First-principles data

ordered SrPbSi₀.₅Ge₀.₅ in Imma was studied in HSE06, where its theoretical E_gap equals 0.00 eV.

Within PBEsol, ordered PbSe₀.₈Te₀.₂ in I4/mmm (remark: doubtful: the gap is so narrow that the bands may be crossed or inverted) is found to have a theoretical E_gap of 0.13 eV.